DFT results

| compound | symmetry | case | lab value | method | remark | result |
|---|---|---|---|---|---|---|
| C2H6N10O2 | P-1 | at p = 2 GPa | - | rVV10 | - | calculated lowest direct band-gap energy E_dir 3.043 eV |
| RhCoAl2 | Fm-3m | - | - | MACE-MPA-0 (machine-learned potential) | - | volume 12.7 A^3/atom |
| NbRh | Pmma | - | - | AM05 | doubtful: it includes the strain energy of another functional's geometry | enthalpy of formation -0.39 eV/atom |
| Ta3Ru2CN4 | P3m1 | - | - | r²SCAN+SOC | - | enthalpy of formation -0.36 eV/atom |
| La6IrO12 | R-3 | +1% biaxial strain parallel to (0001) | - | SevenNet-l3i5+D3(BJ) (machine-learned potential) | - | volume 16.1 A^3/atom |
| CeAg3Sb2 | P-3m1 | - | - | DFT (PBEsol) | - | volume 22.1 A^3/atom |
| Ag2CdGeSe3Te | Cm | -0.5% [100] uniaxial strain | - | hybrid DFT (HSE06) | - | calculated band gap Eg 0.77 eV |
| Mg3Y2O6 | R3m | - | - | hybrid DFT (HSE06) | - | calculated lowest direct band-gap energy E_dir 3.688 eV |
| MnCu4S5 | I-4 | - | - | MACE-MPA-0 (machine-learned potential) | - | elastic stiffness constant C44 32.59 GPa; νH 0.368; longitudinal acoustic velocity (polycrystalline average) 4.756 km s⁻¹; aggregate shear-wave velocity VS 2.175 km s⁻¹; Debye temperature from elastic wave velocities 278.7 K |
| Ca2CoOsO6 | I4/m | - | - | DFT (r2SCAN) | - | enthalpy of formation -2.05 eV/atom |
| Li3Ge | Fm-3m | - | - | WC | - | DOS near EF (about ±0.2 eV) 0.336 states/eV per atom; mean carrier speed at the Fermi energy 7.512 10⁵ m/s |
| CdCr2VO6 | R3 | +2% uniaxial strain along [11-20] | - | DFT (PBEsol) | - | magnetic moment per atom 0.70 Bohr magnetons per atom |
| K2Cd2STeSe | Cm | - | - | PBE0 | - | calculated lowest direct band-gap energy E_dir 2.837 eV |
| CBr2OS | P2_1/c | constrained to the CCl2OS lattice | - | HSE06+D3(BJ) | - | calculated band gap Eg 3.73 eV |
| MgTiO3 | P4mm | - | MgTiO3 (R-3): band gap 3.7 eV (298 K) | hybrid DFT (HSE06) | - | calculated band gap Eg 4.72 eV |
| CuAgBiF8 | Cm | -1.5% uniaxial strain along [100] | - | DFT (PBEsol) | - | calculated band gap Eg 0.00 eV |
| Ca8Zn6CdSn | Cmmm | - | - | PET-OMat-S (machine-learned potential) | - | softest optical mode frequency at q = 0 (negative if unstable) 38.90 cm⁻¹ |
| W2Mo2CrN5 | P3m1 | at 15 GPa | - | r²SCAN+rVV10 | - | DOS near EF (about ±0.4 eV) 0.607 states/eV per atom |
| Co3CuNi4 | P4/mmm | - | - | SevenNet-0 (machine-learned potential) | - | bulk modulus 194 GPa |
| MgZn4STe4 | I-4m2 | - | - | vdW-DF-C09 | - | enthalpy of formation -0.46 eV/atom |
| MnCN2 (manganese(II) carbodiimide) | P-6m2 | - | - | OFR2 | - | maximum spin magnetic moment on a single atom 4.338 μ_B |
| HfPo | P63/mmc | - | - | rev-vdW-DF2 | - | softest optical mode frequency at q = 0 (negative if unstable) 70.08 cm⁻¹ |
| Ga2STe2 | Imm2 | - | - | DFT (PBEsol) | - | aggregate shear-wave velocity VS 1.893 km s⁻¹; Debye temperature from elastic wave velocities 205.7 K |
| NbW5Mo | Fmm2 | +0.75% biaxial strain parallel to (001) | - | hybrid DFT (HSE06) | - | DOS near EF (about ±0.2 eV) 0.326 states/eV per atom; E_strained − E_unstrained 2.760 meV per atom; average in-plane normal stress (+ tensile, − compressive) 3.806 GPa |
| MnNiSn | F-43m | - | - | MS-PBEl | - | magnetic moment per atom 1.25 Bohr magnetons per atom |
| Cd2SnGeAs4 | I-42m | +1.5% shear strain between [110] and [001] | - | SevenNet-l3i5 (machine-learned potential) | - | E_strained − E_unstrained 0.433 meV per atom; shear stress component 0.331 GPa |
| Li2InGaSe2Te2 | Fmm2 | - | - | DFT (r2SCAN) | - | E − E(C2 ordering) 16.77 meV per atom |
| HfVPtS6 | Cm | - | - | BEEF-vdW | doubtful: it includes the strain energy of another functional's geometry | enthalpy of formation -0.90 eV/atom |
| LiTaO3 | Pm-3m | - | LiTaO3 (R3c): density 7450 kg/m³ (single crystal, trigonal 3m) | hybrid DFT (HSE06) | - | mass per unit volume 6.488 g/cc; average nearest-neighbor distance 2.124 Å; lattice parameter along the a axis 3.923 Å; ⟨dNN⟩ (Li site, 12-fold coordination) 2.774 Å |
| Ti4CoCu | P4/mmm | - | - | LDA (VWN) | - | magnetic moment per atom 0.00 Bohr magnetons per atom |
| HfCo2Ga | P4_2/mmc | - | HfCo2Ga (Heusler): saturation moment per atom 0.15 μB | SCAN+rVV10 | - | magnetic moment per atom 0.33 Bohr magnetons per atom |
| NiVO4 | C2/m | +3% uniaxial strain along [010], other dimensions held | - | hybrid DFT (HSE06) | doubtful | calculated band gap Eg 0.95 eV |